| formula | space group | system | functional | shortest H-Hf distance [Å] | shortest H-N distance [Å] | distance of H from the nearest ideal N site [Å] |
|---|---|---|---|---|---|---|
| HfN | Fm-3m | interstitial H, most stable site, H next to 4 Hf and 4 N | r2SCAN | 1.92 | 2.10 | 1.95 |